First-principles data

compound	symmetry	case	method	remark	result
ordered PbS0.2Te0.8	C2/m, monoclinic	(010) surface plane, 4.5 Å thick	HSE	-	surface energy per unit area 0.17 J m-2
Ta1 W3	Immm, orthorhombic	(010) surface plane, 9.0 Å thick	HSE	doubtful: it includes the strain energy of another functional's geometry	surface energy per unit area 3.55 J m-2
N1 Ti3 Zn3	Fd-3m, cubic	Hf at the Ti position, substitution level 1/12	optB88-vdW	-	electronic density of states near the Fermi level (within about 0.4 eV) 0.741 states/eV per atom
Sc5 Sn3	P63/mcm, hexagonal	Ge at the Sn position, substitution level 1/12	HSE	-	electronic density of states near the Fermi level (within about 0.4 eV) 0.479 states/eV per atom
TaIrZn2	F-43m	-	r2SCAN+SOC	-	atomic volume 14.8 Å³/atom
Au1 Sb1 Sn2	R-3m, rhombohedral	(10-10) surface plane, 7.3 Å thick	HSE	-	theoretical band-gap energy 0.00 eV
Mo3 Pt1 S4 Te4	R3m, rhombohedral	-	GGA-PBEsol	-	atomic volume 21.7 Å³/atom
AuCd-type MoPt	-	(110) surface plane, 8.1 Å thick	HSE	-	theoretical band-gap energy 0.00 eV
Sr2ZrTiO6	C2/m	Ag substituting for Sr, 1 in 6	r2SCAN+D3(BJ)	-	theoretical largest eigenvalue gap in the neighborhood of the Fermi level 2.082 eV; theoretical energy gap between occupied and unoccupied states 0.546 eV
LaPd8Cu4	C2/m	-	OFR2	-	electronic density of states near the Fermi level (within about 0.4 eV) 0.797 states/eV per atom
Ag4 Hf1 Zn5	P4/mmm, tetragonal	-	PET-MAD-S 1.6 (machine-learned potential)	-	atomic volume 16.0 Å³/atom
La2Cu3PtGe4	P-4m2	neutral Ge vacancy (site 1 of 3), 30-atom cell, from the pure elements	SG4	doubtful: it includes the strain energy of another functional's geometry	formation energy E_f 1.74 eV